First-principles data

Compound; Symmetry; Method; Result
SrAl2SnO6; P-3m1; HSE06+D3; "calculated density 4.991 g/cm^3; mean NN distance 1.913 angstrom; lattice parameter a 3.459 angstrom; lattice parameter c 11.44 angstrom; average nearest-neighbor distance at the 6-coordinate Sr site 2.439 angstrom"
Ca4Cu8PbGeAs6; I-42m; r²SCAN; "calculated density 6.399 g/cm^3; mean NN distance 2.581 angstrom; lattice parameter a 5.895 angstrom; lattice parameter c 20.88 angstrom; average nearest-neighbor distance at the 4-coordinate Pb site 2.691 angstrom"